First-principles data

Q: What does SevenNet-l3i5 (machine-learned potential) give for Co2Rh3Ru in C2/m, #12?
A: The lowest ω_opt(Γ) (< 0 if imaginary) is -29.58 1/cm.

Q: What does DFT-PBEsol give for tetragonal silver mercury iodide (+1.2% equibiaxial strain in (001))?
A: The lowest ω_opt(Γ) (< 0 if imaginary) is 27.97 1/cm.

Task: estimate the MACE-MPA-0 (machine-learned potential) result for Ba2MnCrO6 in P4/mmm.
Answer: lowest ω_opt(Γ) (< 0 if imaginary) -193.7 1/cm

Q: What does DFT-PBEsol give for GeNi2PtSi2 in Pmm2, #25?
A: The lowest ω_opt(Γ) (< 0 if imaginary) is 56.07 1/cm.

Q: What does DFT-PBEsol give for HgSe2Zn in R-3m, #166?
A: The lowest ω_opt(Γ) (< 0 if imaginary) is -44.68 1/cm.

Task: estimate the PET-OMAD-S (machine-learned potential) result for C4GeSi3 in P3m1, #156.
Answer: lowest ω_opt(Γ) (< 0 if imaginary) 143.7 1/cm

Q: What does PET-MAD-S 1.6 (machine-learned potential) give for P4PdZn in Pc, #7?
A: The lowest ω_opt(Γ) (< 0 if imaginary) is 57.51 1/cm.

Q: What does PET-OMat-S (machine-learned potential) give for Ag3Cu2NiSb2 in Amm2, #38 (remark: doubtful: it relaxed to a cell whose proportions differ from the given one's by over 8%)?
A: The lowest ω_opt(Γ) (< 0 if imaginary) is 18.94 1/cm.

Task: estimate the DFT (LDA) result for WS2 in P63/mmc (+2.4% biaxial strain in the (0001) plane).
Answer: lowest ω_opt(Γ) (< 0 if imaginary) 29.29 1/cm

Q: What does PBE+D3(BJ) give for PtSe4Zr in P2/c, #13 (+0.5% equibiaxial strain in (100))?
A: The lowest ω_opt(Γ) (< 0 if imaginary) is -50.75 1/cm.

Q: What does DFT-PBEsol give for STeZn2 in R3m, #160 (+1.6% equibiaxial strain in (0001))?
A: The lowest ω_opt(Γ) (< 0 if imaginary) is 50.38 1/cm.

Q: What does MACE-MPA-0 (machine-learned potential) give for C3Pb2Ti in P3m1, #156?
A: The lowest ω_opt(Γ) (< 0 if imaginary) is -441.4 1/cm.

Task: estimate the PET-MAD-S 1.6 (machine-learned potential) result for B1 rubidium hydride (-0.75% equibiaxial strain in (001)).
Answer: lowest ω_opt(Γ) (< 0 if imaginary) 430.7 1/cm

Q: What does vdW-DF give for HfSnO4 in Cmmm?
A: The lowest ω_opt(Γ) (< 0 if imaginary) is 111.6 1/cm.

When unstrained Si3N4 (phase not stated) is measured, the electronic permittivity is 4.
Task: estimate the DFT-PBEsol result for alpha-silicon nitride in P31c, #159 (-1% equibiaxial strain in (10-10)).
Answer: lowest ω_opt(Γ) (< 0 if imaginary) 188.1 1/cm and average electronic part of the relative permittivity 4.316

Task: estimate the DFT-PBEsol result for ZrVN2 in P4/mmm.
Answer: lowest ω_opt(Γ) (< 0 if imaginary) 148.0 1/cm